Simulation summary

C on O's site with added H near the interface of amorphous SiO2 on amorphous InGaZnO4, 6.7 Å into the amorphous InGaZnO4 from interface 2 by HSE06 (remark: one site in one model; includes a wider rearrangement of the stack; an unsure charge correction; its depth differs with its charge; the passivant doesn't stay bonded at the defect; a nearby site is lower; a lower state of another sort isn't counted; not checked against measurements) => passivation reaction energy (negative if exothermic) exchanging atoms with H2 molecules (Fermi level at mid-gap of amorphous InGaZnO4) -1.71 eV
O on N's site with added H near the interface of Si3N4 on the polar faces of GaN, 3.9 Å into the GaN from interface 1, the Ga face, (0001), of GaN against Si3N4 by HISS (remark: one site in one model; not checked against measurements) => passivation reaction energy (negative if exothermic) exchanging atoms with H2 molecules (Fermi level at mid-gap of GaN) 1.03 eV
Ge on Ga's site with added H near the interface of SiO2 on the polar faces of GaN, 3.2 Å deep in GaN, interface 1, Ga-face (0001) GaN/SiO2 by HISS (remark: one site in one model; not checked against measurements) => passivation reaction energy (negative if exothermic) exchanging atoms with H2 molecules (Fermi level at mid-gap of GaN) 0.74 eV
B_Si + H near the Si4O5N2/Si(001) interface, 7.7 Å from interface 1 on the Si side by r²SCAN (remark: one site in one model; not checked against measurements) => passivation reaction energy (negative if exothermic) exchanging atoms with H2 molecules (Fermi level at mid-gap of Si) 0.50 eV